Computed values

1. MoSSe, two-dimensional crystal, -3% in-plane biaxial strain: GGA-PBEsol (remark: without LO-TO splitting) highest Γ-point phonon frequency 438 cm^-1